Simulation summary

Ge3Se2S in C2/m was studied in HSE06 + spin-orbit coupling, where its intrinsic carrier density at 300 K equals 5.4e+16 cm⁻³, its intrinsic carrier density at 600 K equals 1.3e+18 cm⁻³ and its intrinsic carrier density at 900 K equals 5.7e+18 cm⁻³.
P-type transport in AgGaSnTe4 in I-4 was studied in HSE06 + spin-orbit coupling, where its peak τ-scaled power factor σS²/τ at 300 K under the constraint abs(S) ≥ 100 μV K⁻¹ equals 2.4 ×10¹⁰ W/(m K² s) and its peak τ-scaled power factor σS²/τ at 600 K under the constraint abs(S) ≥ 100 μV K⁻¹ equals 19 ×10¹⁰ W/(m K² s).
Within HSE06 + spin-orbit coupling, electron carriers in Ba2Pt3O8 in C2/m is found to have a thermopower at 900 K for a doping level of 1e+18 cm⁻³ of -776 μV K⁻¹, a thermopower at 900 K for a doping level of 1e+19 cm⁻³ of -578 μV K⁻¹, a thermopower at 900 K for a doping level of 1e+20 cm⁻³ of -380 μV K⁻¹ and a thermopower at 900 K for a doping level of 1e+21 cm⁻³ of -180 μV K⁻¹.
MgZnSe2 in Pmn21 was studied in r²SCAN+rVV10, where its vibrational free energy F_vib at T = 50 K equals 31 meV atom⁻¹, its vibrational free energy F_vib at T = 100 K equals 27 meV atom⁻¹, its vibrational free energy F_vib at T = 200 K equals 7 meV atom⁻¹, its vibrational free energy F_vib at T = 298 K equals -24 meV atom⁻¹, its vibrational free energy F_vib at T = 600 K equals -161 meV atom⁻¹ and its vibrational free energy F_vib at T = 1000 K equals -401 meV atom⁻¹.